Calculated properties

compound  system  theory  remark  result
Si(100)-(2×1), with one Cl on each dimer atom  reaction Cl* + PH2(tBu) → PH(tBu)* + HCl (PH2(tBu) = (tert-butyl)phosphine), 1.18 nm² cell, gas at 10 Pa  transition-state theory on optB88-vdW//r2SCAN+rVV10  r2SCAN+rVV10 missed its lab check on sticking probabilities; a higher saddle may lie on the way; the saddle may be that of another motion  Arrhenius parameter E$_a$ for the rate constant from the adsorbed state at 250 °C 1.09 eV; base-10 logarithm of the unimolecular rate constant from the adsorbed state in s⁻¹ at 250 °C -0.1; log10(k$_{rev}$/s⁻¹) at 250 °C 5.8; log10 of the reaction probability per surface collision at 250 °C -13.3
a-Si$_3$N$_4$ with 4.3 NH$_2$/nm² and 4.3 NH/nm²  reaction [C5H7O2]* + Hf(NO3)4 → NO3* + [C5H7O2]Hf(NO3)3 at a full inhibitor layer of acetylacetone (enol) (bound by Hacac + NH2* → C5H7O2* + NH3; 3.4 per nm²), in-plane cell area 1.16 nm², pressure of the gas 10 Pa  transition-state theory on optB88-vdW//r2SCAN+rVV10  not checked against measurements; a higher saddle may lie on the way; from a constrained structure, not a true saddle; its edge-sharing tetrahedra may be unusually reactive; one patch of a glass that a learned potential made; the slab has a lower form; with estimated vibrations  Arrhenius parameter E$_a$ for the rate constant from the adsorbed state at 250 °C 4.32 eV; base-10 logarithm of the unimolecular rate constant from the adsorbed state in s⁻¹ at 250 °C -28.5; log10(k$_{rev}$/s⁻¹) at 250 °C -20.3; log10 of the reaction probability per surface collision at 250 °C -33.5
clean (0001) surface of ruthenium  reaction HfI4 → HfI3* + I* at a full inhibitor layer of butanal (bound by butanal → C4H7O* + ½ H2; 3.8 per nm²), in-plane cell area 1.57 nm², pressure of the gas 10 Pa  transition-state theory on rev-vdW-DF2//r2SCAN+rVV10  not checked against measurements; from a constrained structure, not a true saddle; the inhibitors move aside, over an unknown barrier; the rate leaves out the wait in a deeper state, so may be far too fast; the top may be a constrained point on the way into the layer; with estimated vibrations  Arrhenius parameter E$_a$ for the rate constant from the adsorbed state at 250 °C 0.33 eV; base-10 logarithm of the unimolecular rate constant from the adsorbed state in s⁻¹ at 250 °C 8.9; log10(k$_{rev}$/s⁻¹) at 250 °C -7.0; log10 of the reaction probability per surface collision at 250 °C -4.8
amorphous Al$_2$O$_3$ film surface with an areal OH density of 7.2/nm²  reaction C3H9OSi* + H2 → C3H10OSi + H* at a full inhibitor layer of chlorotrimethylsilane (bound by SiMe3Cl + H* → SiC3H9* + HCl; 2.7 per nm²), in-plane cell area 1.11 nm², pressure of the gas 10 Pa  transition-state theory on HSE06-D3(BJ)//r2SCAN+rVV10  r2SCAN+rVV10 missed its lab check on layers' densities and losses; one patch of a glass that a learned potential made; the slab has a lower form  Arrhenius parameter E$_a$ for the rate constant from the adsorbed state at 250 °C 1.64 eV; base-10 logarithm of the unimolecular rate constant from the adsorbed state in s⁻¹ at 250 °C -4.3; log10 of the reaction probability per surface collision at 250 °C -19.2
clean (110) surface of molybdenum  reaction MoCl5 → MoCl4* + Cl* at a full inhibitor layer of butanoic acid (bound by nPrCOOH → C4H7O* + O* + ½ H2; 3.9 per nm²), in-plane cell area 1.54 nm², pressure of the gas 10 Pa  transition-state theory on optB88-vdW//r2SCAN+rVV10  not checked against measurements; from a constrained structure, not a true saddle; the adsorbed precursor is ionized, so this holds only at about one per cell; the inhibitors move aside, over an unknown barrier; the top may be a constrained point on the way into the layer; with estimated vibrations  Arrhenius parameter E$_a$ for the rate constant from the adsorbed state at 400 °C 0.27 eV; base-10 logarithm of the unimolecular rate constant from the adsorbed state in s⁻¹ at 400 °C 10.4; log10 of the forward rate per site in s⁻¹ at 400 °C, ignoring the reverse reaction 4.1
clean (111) surface of copper  reaction Ta(NMe2)5 → C10H29N5Ta* + H* (by C-H scission; Ta(NMe2)5 = pentakis(dimethylamido)tantalum) at a full inhibitor layer of acetic acid (bound by AcOH → C2H3O2* + ½ H2; 6.7 per nm²), less one molecule per cell,, in-plane cell area 1.48 nm², pressure of the gas 10 Pa  transition-state theory on rev-vdW-DF2//r2SCAN+rVV10  not checked against measurements; the inhibitors move aside, over an unknown barrier; with estimated vibrations  Arrhenius parameter E$_a$ for the rate constant from the adsorbed state at 250 °C 1.80 eV; base-10 logarithm of the unimolecular rate constant from the adsorbed state in s⁻¹ at 250 °C -3.2; log10(k$_{rev}$/s⁻¹) at 250 °C -1.3; log10 of the reaction probability per surface collision at 250 °C -17.7
native copper oxide modeled as Cu$_2$O(100) with 5.6 bridging OH nm⁻²  reaction [C4H9S]* + HfCl4 → Cl* + [C4H9S]HfCl3 at a full inhibitor layer of butanethiol (bound by BuSH + OH* → C4H9S* + H2O; 5.6 per nm²), in-plane cell area 1.43 nm², pressure of the gas 10 Pa  transition-state theory on optB88-vdW//r2SCAN+rVV10  not checked against measurements; from a constrained structure, not a true saddle; with estimated vibrations  Arrhenius parameter E$_a$ for the rate constant from the adsorbed state at 250 °C 4.06 eV; base-10 logarithm of the unimolecular rate constant from the adsorbed state in s⁻¹ at 250 °C -26.6; log10 of the reaction probability per surface collision at 250 °C -39.9
amorphous SiO$_2$ film surface with an areal OH density of 4.1/nm²  reaction benzaldehyde → C7H6O* (in which the surface's O-Si bond parts), in-plane cell area 1.45 nm², pressure of the gas 10 Pa  transition-state theory on HSE06-D3(BJ)//r2SCAN+rVV10  r2SCAN+rVV10 missed its lab check on sticking probabilities; one patch of a glass that a learned potential made; the slab has a lower form  Arrhenius parameter E$_a$ for the rate constant from the adsorbed state at 250 °C 2.18 eV; base-10 logarithm of the unimolecular rate constant from the adsorbed state in s⁻¹ at 250 °C -8.6; log10(k$_{rev}$/s⁻¹) at 250 °C -7.8; log10 of the reaction probability per surface collision at 250 °C -14.5
amorphous HfO2 with 6.7 OH per nm²  reaction O-H* + SiH4 → O-SiH3* + H2, 1.19 nm² cell, gas at 10 Pa  transition-state theory on r2SCAN+rVV10  this method missed its lab check on sticking probabilities; one patch of a glass that a learned potential made  Arrhenius parameter E$_a$ for the rate constant from the adsorbed state at 250 °C 0.73 eV; log10(A / s⁻¹) for the reaction from the adsorbed state at 250 °C 11.2; base-10 logarithm of the unimolecular rate constant from the adsorbed state in s⁻¹ at 250 °C 4.2; log10(k$_{rev}$/s⁻¹) at 250 °C 1.2; log10 of the reaction probability per surface collision at 250 °C -7.3
amorphous TiO$_2$ film surface with an areal OH density of 4.1/nm²  reaction O-H* + HfCl4 → O-HfCl3* + HCl at a full inhibitor layer of trimethoxy(propyl)silane (bound by Si(nPr)(OMe)3 + H* → SiC5H13O2* + CH4O; 2.0 per nm²), in-plane cell area 1.46 nm², pressure of the gas 10 Pa  transition-state theory on rev-vdW-DF2//r2SCAN+rVV10  not checked against measurements; from a constrained structure, not a true saddle; one patch of a glass that a learned potential made; the rate leaves out the wait in a deeper state, so may be far too fast; the top may be a constrained point on the way into the layer; with estimated vibrations  Arrhenius parameter E$_a$ for the rate constant from the adsorbed state at 250 °C 0.97 eV; base-10 logarithm of the unimolecular rate constant from the adsorbed state in s⁻¹ at 250 °C 4.1; log10 of the reaction probability per surface collision at 250 °C -3.3
clean (100)-oriented TiN surface  reaction [C2H6N]* + Ru(dmbd)(CO)3 → [C2H6N]Ru(dmbd)(CO)2* + CO (Ru(dmbd)(CO)3 = tricarbonyl(2,3-dimethylbutadiene)ruthenium) at a full inhibitor layer of bis(dimethylamino)dimethylsilane (bound by SiMe2(NMe2)2 → SiC4H12N* + C2H6N*; 1.1 per nm²), less one molecule per cell,, in-plane cell area 1.78 nm², pressure of the gas 10 Pa  transition-state theory on r2SCAN+rVV10  not checked against measurements; a lower path may exist; from a constrained structure, not a true saddle; with estimated vibrations  Arrhenius parameter E$_a$ for the rate constant from the adsorbed state at 250 °C 3.16 eV; log10(A / s⁻¹) for the reaction from the adsorbed state at 250 °C 13.1; base-10 logarithm of the unimolecular rate constant from the adsorbed state in s⁻¹ at 250 °C -17.4; log10(k$_{rev}$/s⁻¹) at 250 °C 4.4; log10 of the reaction probability per surface collision at 250 °C -21.3
bare Pt(111)  reaction Hf(NMe2)4 → C8H23HfN4* + H* (by C-H scission; Hf(NMe2)4 = tetrakis(dimethylamido)hafnium) at a full inhibitor layer of acetylacetone (enol) (bound by Hacac → C5H7O2* + ½ H2; 2.4 per nm²), less one molecule per cell,, 1.67 nm² cell, gas at 10 Pa  transition-state theory on optB88-vdW//r2SCAN+rVV10  not checked against measurements; with estimated vibrations  Arrhenius parameter E$_a$ for the rate constant from the adsorbed state at 250 °C 0.29 eV; base-10 logarithm of the unimolecular rate constant from the adsorbed state in s⁻¹ at 250 °C 6.4; log10(k$_{rev}$/s⁻¹) at 250 °C 6.9; log10 of the reaction probability per surface collision at 250 °C -0.8